First-principles data

Crystal, Space group, experiment, Method, Remark, Result
LiCo2SnO6, "C2/m, #12", -, PBE, -, largest atomic moment 0.40 μB; magnetisation 0.10 T; size of the spin polarisation at Fermi level 100 %; lead of parallel spins over the best other order 1 meV per magnetic atom
Li2Ni3GeO6, "P2/m, #10", -, r2SCAN+U, -, largest atomic moment 1.67 μB; magnetisation 0.00 T; lead of parallel spins over the best other order -105.4 meV per magnetic atom
Fe4TlSb12 skutterudite, -, -, r²SCAN, -, largest atomic moment 1.74 μB; magnetisation 0.00 T; size of the spin polarisation at Fermi level 0.0 %; lead of parallel spins over the best other order -72 meV per magnetic atom
Fe3Rh, Fm-3m, Fe0.75Rh0.25 (alloy): saturation moment per atom 2.39 μB (0 K), PBE, -, largest atomic moment 2.91 μB; magnetisation 2.12 T; size of the spin polarisation at Fermi level 26 %; lead of parallel spins over the best other order 103 meV per magnetic atom
Th2UO6, "Immm, #71", -, r²SCAN, -, largest atomic moment 1.70 μB; magnetisation 0.00 T
CaVP2Se6, "R3, #146", -, r2SCAN+rVV10, the magnetic order is undecided, largest atomic moment 2.41 μB; magnetisation 0.14 T; lead of parallel spins over the best other order 0.0 meV per magnetic atom
FeRuAl2, "I4/mmm, #139", -, r²SCAN, -, largest atomic moment 1.84 μB; magnetisation 0.00 T; size of the spin polarisation at Fermi level 0.0 %; lead of parallel spins over the best other order -50 meV per magnetic atom
CdMnV2O6, "P2_1/m, #11", -, PBE+U, -, largest atomic moment 4.08 μB; magnetisation 0.51 T; lead of parallel spins over the best other order 4 meV per magnetic atom
LaGdRu6C2, "Fm-3m, #225", -, r²SCAN, -, largest atomic moment 7.02 μB; magnetisation 0.55 T; size of the spin polarisation at Fermi level 2 %; lead of parallel spins over the best other order 1 meV per magnetic atom
YbScIr4, F-43m, -, r²SCAN, -, largest atomic moment 0.18 μB; magnetisation 0.04 T; size of the spin polarisation at Fermi level 34 %; lead of parallel spins over the best other order 1 meV per magnetic atom
NaMnGa2As, "P4/nmm, #129", -, r²SCAN, -, largest atomic moment 3.93 μB; magnetisation 0.00 T; size of the spin polarisation at Fermi level 0.0 %; lead of parallel spins over the best other order -325 meV per magnetic atom
MnPdTe4, "C2/m, #12", -, r2SCAN+rVV10, -, largest atomic moment 3.70 μB; magnetisation 0.00 T; size of the spin polarisation at Fermi level 0.0 %; lead of parallel spins over the best other order -7 meV per magnetic atom